Task: estimate the rev-vdW-DF2 with HSE06 band edges result for an interstitial Au atom in Al2 As1 Sb1 [P-4m2] (atomically ordered alloy, each species in equilibrium with its pure elemental phase) (remark: a lower state may be missing; not checked against measurements).
Answer: formation energy with Fermi level in mid gap 1.54 eV and most stable charge with Fermi level in mid gap 1 e

Q: What does DFT-HSE06 give for a defect pair of a Sr-for-Hf substitution and a F-for-O substitution in ferroelectric orthorhombic HfO2 (charge 0, spin 1/2, on the O site with 3 Hf at a mean 2.10 Å, about C1 symmetry, nucleus: O with 1 O at 2.07 Å and 4 Hf at 2.17 to 2.33 Å, 2.07 Å from the atom with the most spin) (remark: this charge is never the stable one; the electron may be partly the host's own)?
A: The net p spin on the atom (in its PAW sphere) is 0.308 electrons.

Q: What does r2SCAN on HSE06 geometries give for B on C's site next to P on Si's site in 4H-SiC [P63mc] (4H polytype, charge +1, spin 1/2, on the quasi-cubic site of C and the quasi-cubic site of Si, about C1 symmetry, nucleus: B with 1 P at 1.87 Å and 3 Si at 1.95 to 2.02 Å, part of the defect and with the most spin) (remark: in a test radical the isotropic part was over 25% off the all-electron value)?
A: The isotropic ¹¹B hyperfine coupling a is 30.4 MHz and the axial ¹¹B hyperfine coupling b (A∥ = a + 2b) is 19.7 MHz.

Task: estimate the PBEsol on HSE06 geometries result for Ti on Zr's site next to a vacancy of O in monoclinic ZrO2 [P21/c] (charge 0, spin 1, on the O site with 3 Zr at a mean 2.09 Å, about C1 symmetry, nucleus: Ti with 6 O at 2.04 to 2.28 Å, part of the defect and with the most spin).
Answer: net spin on the atom (in its Voronoi cell) 1.152 electrons

Q: What does ωB97M-V/SMD//B3LYP-D4 give for the aqueous oxidation of the Si-H bond of Si(SiH3)2(OH)-H (a cluster model of silicon) by H2O2 with HCl (3 further explicit waters, etchant at 1 mol/L, its parts already together, multistep oxidation) (remark: this method missed its lab check; the change with temperature is unreliable)?
A: The Gibbs energy barrier at 80 °C (largest rise from the reactants or any minimum reached first) is 114.0 kJ/mol and the log10 of the Eyring rate per bond in s⁻¹ (80 °C, 1 mol/L of preassociated etchant) is -4.0.

Q: What does transition-state theory with Eckart tunneling on r2SCAN-D4//ωB97X-D3(BJ) give for the gas-phase protolysis WH2Cp2 + CH3SH → WH2(CH3S)Cp + CpH (remark: the same calculation in ωB97M-V missed its lab check on rates; part of the path wasn't followed, so the barrier may be higher)?
A: The log10 of the rate constant in cm³ molecule⁻¹ s⁻¹ (100 °C, high-pressure limit) is -30.3, the log10 of the rate constant in cm³ molecule⁻¹ s⁻¹ (200 °C, high-pressure limit) is -27.0, the log10 of the rate constant in cm³ molecule⁻¹ s⁻¹ (300 °C, high-pressure limit) is -24.8 and the log10 of the rate constant in cm³ molecule⁻¹ s⁻¹ (400 °C, high-pressure limit) is -23.3.

Q: What does DFT-r2SCAN give for an In atom (bonded to 6 O; 3.05 Å from the defect) at an O vacancy (charge +2; the missing O was bonded to 4 Zn; nearest metals Zn at 1.7 Å, Zn at 2.4 Å, Zn at 2.7 Å, Zn at 2.9 Å and In at 3.1 Å) in amorphous oxide of In and Zn in the atomic ratio 1:5 (remark: not checked against measurements; a learned potential made the glass; includes a lasting rearrangement of the glass; without the cell's charged background, about 0.2 eV higher per unit of positive charge; with the core hole its sign may differ)?
A: The initial-state In 1s binding-energy shift (relative to its element's mean in the defect-free film) is -0.08 eV and the initial-state In 1s binding-energy shift (relative to the same atom without the defect) is 0.16 eV.

Q: What does LAK on r2SCAN geometries give for an O atom (bonded to 2 Ga and 1 Zn; 2.94 Å from the defect) at an O vacancy holding two H (charge +2; as one H on metal and a hydroxyl; the missing O was bonded to 2 Ga and 1 Zn; nearest metals Ga at 1.8 Å, Ga at 1.9 Å, Zn at 3.2 Å, Ga at 3.4 Å and Ga at 3.5 Å) in amorphous Ga-Zn oxide (Ga:Zn = 2:1) (remark: such values missed their lab check; a learned potential made the glass)?
A: The quadrupole coupling C_Q of ¹⁷O is 5.14 MHz.

Task: estimate the r2SCAN+rVV10 result for Ruddlesden-Popper Sr5Ti4O13 with 2 Sn for Ti in 2 formula units (lowest arrangement found, stress-free, space group Aea2) (remark: not checked against measurements; its symmetry isn't settled).
Answer: share of O in the valence band edge 0.98 and share of Ti in the conduction band edge 0.95

Task: estimate the LAK on r2SCAN geometries result for an O atom (bonded to 2 Ga and 2 Zn at 1.86 to 2.21 Å) in amorphous Ga-Zn oxide (Ga:Zn = 1:1) (defect-free, quenched sample 5) (remark: such values missed their lab check; a learned potential made the glass).
Answer: quadrupole coupling C_Q of ¹⁷O 2.63 MHz

Q: What does rev-vdW-DF2//r2SCAN+rVV10 give for the reaction MeOH → OMe* + H* (dissociative adsorption) on bare anatase TiO2(101) (1.16 nm² cell) (remark: r2SCAN+rVV10 missed its lab check on barriers)?
A: The activation barrier (from the adsorbed state) is 0.57 eV, the transition-state energy (relative to the separated reactants) is -0.47 eV and the reverse barrier is 0.33 eV.

Q: What does DFT-HSE06 give for Rh on Ga's site in beta-Ga2O3 [C2/m] (charge +2, spin 1, on the Ga site with 6 O at a mean 2.00 Å, about Cs symmetry, nucleus: Ga with 4 O at 1.81 to 1.91 Å, 3.41 Å from the atom with the most spin, mean of 2 alike) (remark: the isotropic part lacks core polarization)?
A: The isotropic ⁶⁹Ga hyperfine coupling a is -14.8 MHz and the axial ⁶⁹Ga hyperfine coupling b (A∥ = a + 2b) is 0.82 MHz.

Q: What does ωB97M-V/SMD//B3LYP-D4 give for the wet-etch step in which aqueous OH⁻ and N(CH3)4⁺ together break the Ge-Si bond of the SiGe model GeH(SiH3)(OH)-SiH3 (adduct-free direct pathway, 1 M etchant as a preformed complex, 3 added explicit waters) (remark: this method missed its lab check)?
A: The Gibbs energy of the reactant complex relative to the separated reactants (25 °C) is 4.8 kJ/mol, the Gibbs energy of the first transition state relative to the separated reactants (Ge-O forms and Ge-Si breaks, 25 °C) is 79.6 kJ/mol, the Gibbs energy of the intermediate relative to the separated reactants (with the bond broken and a new group on the center, 25 °C) is 63.8 kJ/mol, the Gibbs energy of the second transition state relative to the separated reactants (H transfer, 25 °C) is 80.6 kJ/mol and the Gibbs energy of the product complex relative to the separated reactants (25 °C) is -7.7 kJ/mol.

Q: What does HISS give for N on O's site next to interstitial H in InGaZnO4 [P2/m] (with its cations ordered, on the O site with 2 Ga + 2 Zn neighbours at a mean 2.03 Å, net spin 1 μB at charge +1 and 0 μB at charge 0, in a metastable form at charge 0) (remark: one charge is never the lowest (negative U); the pair isn't bound at some charges; such values missed their lab check)?
A: The vertical emission energy if radiative (electron capture at charge +1) is 0.49 eV, the vertical photoionization energy (electron release from charge 0) is 3.32 eV, the vertical emission energy if radiative (hole capture at charge 0) is 0.73 eV and the vertical photoionization energy (hole release from charge +1) is 3.55 eV.

Q: What does HSE06 ΔSCF give for an O atom (bonded to 3 Zr at 1.96 to 2.27 Å; 1.7 Å from the defect's centre; 0.5 Å into the amorphous ZrO2 from the interface) at an O vacancy (charge +2; 0.9 Å into the amorphous Al2O3 from the interface) in a stack of amorphous ZrO2 on amorphous Al2O3 (remark: atoms' shifts narrowly missed their lab check; one small model of the interface; includes a wider rearrangement of the stack; atoms move off their sites)?
A: The core-level O 1s binding-energy shift (relative to the same atom without the defect) is 0.90 eV.

Q: What does r2SCAN+rVV10 give for a lone niobium adatom on a hexagonal BN monolayer (remark: this method missed its lab check on metal adatoms)?
A: The adsorption energy from the free atom (negative if bound) is -0.928 eV.